Calculated properties

Cs2NaBi (Fm-3m) by r²SCAN+rVV10 => formation energy -0.28 eV per atom
ilmenite-type manganese metagermanate by r²SCAN+rVV10 => formation energy -1.95 eV per atom
monoclinic CuNbO3 (C2/m) by r²SCANh => formation energy -2.17 eV per atom
Cs3Ni2O5 (C2/m) by r²SCAN+U => formation energy -1.13 eV per atom
Li2CrHO2 (Immm) by DFT-r2SCAN => formation energy -1.77 eV per atom
cubic CaMgRhH6 (F-43m) by DFT-r2SCAN => formation energy -0.44 eV per atom
monoclinic Lu2Cr2O7 (C2/m) by r²SCAN+U => formation energy -2.87 eV per atom
monoclinic Gd2CuMnO6 (P2_1/c) by DFT-PBE => formation energy -2.36 eV per atom